DFT results

We ran r²SCAN+U on β-chromic phosphate and found that its gain of a spin spiral over the lowest collinear order is 0.2 meV per magnetic atom.
We ran r²SCAN+U on alpha-trimanganese tetroxide and found that its gain of a spin spiral over the lowest collinear order is 0.0 meV per magnetic atom, its twist of the spin spiral is 0 ° per nm, its angle from collinear of the spiral's nearest spins that turn is 0.00 ° and its share of a twist's cost that competing couplings take away is 20 %.
We ran r²SCAN+U on MgNi4O8 [R-3m, #166] and found that its gain of a spin spiral over the lowest collinear order is 0.4 meV per magnetic atom.